First-principles data

At the r2SCAN+rVV10//rev-vdW-DF2 level, the reaction Rh(Me-amd)(CO)2* → Rh(CH3NC(CH3)NCH2)(CO)2* + H* on Rh(111) precovered with 1.9 Me-amd per nm² (1.57 nm² cell, Me-amd: N,N'-dimethylacetamidinate) (remark: the same calculation in rev-vdW-DF2 missed its lab check on clean surfaces' barriers; the slab's lower magnetic state isn't used) shows an energy barrier for the surface reaction from the adsorbed initial state of 0.84 eV and an energy of the activated complex relative to the reactant in the gas phase of -3.17 eV.
At the rev-vdW-DF2 level, the reaction Ru(CH2CHCHCH2)(PhEt)* → Ru(PhEt)* + CH2CHCHCH2* on Ru(0001) precovered with 7.5 O per nm² (1.59 nm² cell, PhEt: ethylbenzene) (remark: this method missed its lab check on clean surfaces' barriers; an adsorbate's ring lies on the surface, and has nearly left its metal; an adsorbed state may be short-lived; the barrier may be far too high, as the path may not begin at the reactant's lowest pose; DFT didn't follow the whole path; the saddle is mainly another motion than the bond's breaking) shows an energy barrier for the surface reaction from the adsorbed initial state of 2.35 eV.